Calculations on rhombohedral B6C (R-3m) with r²SCAN yield a field gradient Vzz (C) of 10.4 ×10²¹ V/m² and a field gradient's asymmetry (C) of 0.00.